First-principles data

[r2SCAN+rVV10] bismuth scandium sulfide BiScS₃ (P2₁/m, No. 11), (101̄) face (remark: on (10−1), nearest to S and Sc): dissociation barrier of adsorbed H₂S with the functional used in this calculation = 0.52 eV, transition-state energy for H₂S dissociation with the trial's functional = -0.26 eV, dissociative adsorption energy of H₂S (adjacent fragments) with the functional used in this run = -0.41 eV